| Formula | Symmetry | System | Functional | Remark | Result |
|---|---|---|---|---|---|
| amorphous InGaZnO4 (cooled at 3 K/ps) | - | In atom (bonded to 5 O; to 6 O without the defect; 2.64 Å from the defect) at an O vacancy (charge 0; the missing O was bonded to 3 In and 1 Zn; nearest metals Zn at 1.7 Å, In at 1.8 Å, In at 2.6 Å, In at 3.1 Å and In at 3.3 Å) | HSE06 on r²SCAN geometries | such values missed their lab check, which had only other elements; a learned potential made the glass | ¹¹⁵In NMR quadrupolar coupling parameter C_Q -112 MHz |
| amorphous HfO2 with 6.7 OH per nm² | - | tetrakis(dimethylamido)hafnium adsorbed on a full inhibitor layer of 2,2,6,6-tetramethyl-3,5-heptanedione (enol) (bound by Hthd + OH* → C11H19O2* + H2O; 1.7 per nm²), 1.19 nm² cell | transition-state theory on r²SCAN+rVV10 | not checked against measurements; one patch of a glass that a learned potential made; with estimated vibrations | common logarithm of k_des in s⁻¹ for the molecularly adsorbed species leaving intact at 150 °C 12.6 |
| bare Rh(111) | - | O atom (bonded to C; O-C 1.19 Å) of intact adsorbed dicobalt hexacarbonyl tert-butylacetylene, coverage 1.01 per nm² | RPBE ΔSCF on r²SCAN+rVV10 geometries | its lab check passed, but had no case like this; at best metastable, as a reacted form is lower | E_B(O 1s) (E_F = 0, calibrated to one experimental line) 531.22 eV |
| α-quartz SiO2 | P3221 | F on O's site, charge -1, C1 symmetry, atom: the defect's F, with 1 Si as neighbours | HSE06 at r²SCAN's lattice | - | Einstein wavenumber ν̃_E in the stiffest direction with the remaining atoms held fixed 542 cm^-1 |
| surface reaction Mo(PF2)(PF3)3_ads → Mo(PF3)3_ads + PF2_ads over Mo(110) | - | - | optB88-vdW//rev-vdW-DF2 | the same calculation in rev-vdW-DF2 missed its lab check | forward barrier E_a,fwd, referenced to the adsorbed reactant 0.65 eV |
| unsupported 5-cation-layer ZrO2 (111) slab cleaved from the monoclinic P21/c phase | - | at -3% biaxial strain, bare | LDA on r²SCAN+rVV10 geometries | not checked against measurements | E_surf (mean of both faces, relative to the equally strained crystal) 1.43 J/m2; energy relative to the unstrained bulk monoclinic (P21/c) phase 442.5 meV per cation; energy of the bulk counterpart under the same strain above the strain-free bulk P21/c phase 28.4 meV per cation; size of the vacuum-level shift from one face to the other 0.00 eV |
| diamond cubic Si | - | F–Sn defect pair (F_i–Sn_Si), charge 0, spin 1/2, about Cs symmetry, nucleus: Sn with 1 F at 2.20 Å and 3 Si at 2.51 Å, part of the defect and with the most spin | DD-PBE0 on HSE06 geometries | this charge is never the stable one; probably depends on the cell's size; the isotropic part lacks core polarization | a_iso(¹¹⁹Sn) -884 MHz; anisotropic part (A∥ − a)/2 of the ¹¹⁹Sn hyperfine interaction -134 MHz |
| pristine MgO(100) | - | Si atom (bonded to 4 Cl, and to O of the surface) of intact adsorbed SiCl4, coverage 0.71 per nm² | r²SCAN on r²SCAN+rVV10 geometries | a bond of the surface opens | Bader atomic charge q(Si) in the electronic ground state 2.91 e; q_Bader(Si) with the core hole (hole charge included) 2.27 e; screening electrons gained by the adsorbate with the core hole (Bader count, which overstates charge transfer) 0.33 |
| 4-atom tin cluster on oxygen-covered Ru(0001) (1/4 monolayer, hcp hollows, 2×2) | - | lowest flat-lying form | r²SCAN+rVV10 | the slab's magnetism may be an artefact | shortest intracluster Sn–Sn distance 3.04 angstrom; nearest-neighbour distance to surface Ru 2.61 angstrom; Q_Bader of the cluster 1.68 e; cluster net spin magnetic moment from Hirshfeld analysis 0.0 μ_B; energy to detach the cluster from the support with its shape held frozen (positive if bound) 10.45 eV |
| SiO2 on the polar planes of SiC (4H polytype) | - | Si atom (bonded to 1 H at 1.46 Å and 3 O at 1.61 to 1.66 Å; 4.6 Å into the amorphous SiO2 from the interface at the Si face (0001) of 4H-SiC) in a stack | r²SCAN ΔSCF on HSE06 geometries | atoms' shifts narrowly missed their lab check; one small model of the interface; the frozen core made Si's shifts 12% too large in test molecules; includes this model's interface dipole | silicon 2p binding energy minus its average over the interior of the 4H-SiC 1.85 eV |
| amorphous In-Ga-Zn oxide (In:Ga:Zn = 2:1:1) | - | O atom (bonded to 1 In, 1 Ga and 1 Zn at 1.86 to 2.10 Å), defect-free, quenched sample 3 | r²SCAN with semicore states | such values missed their lab check; a learned potential made the glass | C_Q (e²qQ/h) of ¹⁷O 5.14 MHz |
| amorphous Al2O3 with 7.2 OH/nm² | - | iodoethane adsorbed, 1.11 nm² cell | transition-state theory on ωB97M-V//r²SCAN+rVV10 | not checked against measurements; one patch of a glass that a learned potential made; the slab has a lower form | Arrhenius activation energy for molecular desorption (250 °C) 0.60 eV; common logarithm of k_des in s⁻¹ for the molecularly adsorbed species leaving intact at 150 °C 9.3; common logarithm of k_des in s⁻¹ for the molecularly adsorbed species leaving intact at 250 °C 10.7; common logarithm of k_des in s⁻¹ for the molecularly adsorbed species leaving intact at 350 °C 11.6; common logarithm of k_des in s⁻¹ for the molecularly adsorbed species leaving intact at 450 °C 12.2 |
| Co(0001), with a full layer of H in fcc hollows | - | H2 adsorbed, 0.84 nm² cell, gas at 10 Pa | transition-state theory on optB88-vdW//r²SCAN+rVV10 | not checked against measurements | log10(θ) at adsorption-desorption equilibrium for the intact molecule, 250 °C, reactions ignored -6.3 |
| ZrO2 in the tetragonal P42/nmc structure with Ta replacing 12.5% of the cations and N replacing 6.25% of the anions | - | stress-free, one quasi-random Zr28Ta4O60N4 cell | HSE | not checked against measurements | shortest cell edge in the pseudocubic setting 5.070 angstrom; intermediate pseudocubic lattice parameter 5.076 angstrom; longest pseudocubic lattice parameter 5.252 angstrom |
| the reaction Pt(MeCp)(CH3)3* → Pt(MeCp)(CH3)2* + CH3* on Si-terminated PtSi(011) (axes b < a < c) | - | - | optB88-vdW//rev-vdW-DF2 | the same calculation in rev-vdW-DF2 missed its lab check | forward barrier E_a,fwd, referenced to the adsorbed reactant 0.55 eV; transition-state energy referenced to the vapour-phase reactant -0.57 eV |
| Ga2O3 with an amorphous structure | - | O atom (bonded to 3 Ga; 3.59 Å from the defect) at an O vacancy holding one H (charge +1; as H on metal; the missing O was bonded to 3 Ga; nearest metals Ga at 1.7 Å, Ga at 1.9 Å, Ga at 2.5 Å, Ga at 3.1 Å and Ga at 3.5 Å) | HSE06 on r²SCAN geometries | such values missed their lab check; a learned potential made the glass | C_Q (e²qQ/h) of ¹⁷O 6.03 MHz |
| Ni substituting for one W atom at a depth of 2.2 Å in W(110) | - | - | rev-vdW-DF2 | this method missed its lab check on pure metals | energy change on replacing one W with Ni (solid W and ferromagnetic solid Ni reservoirs) 0.94 eV; seg. energy (ref. like site at depth 4.4 Å, negative favors this site) -0.13 eV |
| In-Ga-Zn oxide (amorphous, 4:2:3 metal atomic ratio) | - | O atom (neighbours In at 2.08 Å (which has 4 O), In at 2.09 Å (5 O), In at 2.21 Å (6 O); 2.28 Å from the defect) at an O vacancy (charge +2; the missing O was bonded to 4 In; nearest metals In at 2.3 Å, In at 2.3 Å, In at 2.6 Å, In at 2.6 Å and In at 3.3 Å) | r²SCAN ΔSCF | not checked against measurements; a learned potential made the glass; without the cell's charged background, about 0.2 eV higher per unit of positive charge | O 1s chemical shift in binding energy, referenced to the average of all O sites in the defect-free film 0.04 eV |
| monoclinic (P21/c) HfO2 with Y on 12.5% of the cation sites and compensating vacancies on 3.12% of the O sites, with the dopants filling adjacent cation planes in turn, normal to the polar phase's a axis | - | stress-free, Hf28Y4O62 cell | r²SCAN+rVV10 | not checked against measurements | energy relative to the polar o-phase (Pca2_1) -21.2 meV per formula unit |
| CH3N* → CH3* + N* on the Si-terminated Mo3Si(110) surface | - | - | optB88-vdW//rev-vdW-DF2 | not checked against measurements | energy of reaction with all species adsorbed separately 0.23 eV |
| a-HfO2/a-InGaZnO4 interface with a nearby oxygen vacancy | - | 5.2 Å into the amorphous InGaZnO4 from interface 2, at a site bonded to 1 Ga + 2 In, Fermi level at the VBM of amorphous InGaZnO4, against O2 molecules | HSE | one site in one model; includes a wider rearrangement of the stack; not converged with the cell's size; not checked against measurements | formation energy (q = +1) 1.47 eV |
| GeH4(ads) on Si0.5Ge0.5(100)-(2×1)-H, with two H per dimer, one on each atom | - | coverage 0.82 per nm², intact | HSE06-D3//r²SCAN+rVV10 | not checked against measurements; one random arrangement of the alloy | adsorbate binding energy E_b (more negative = stronger binding) -0.32 eV |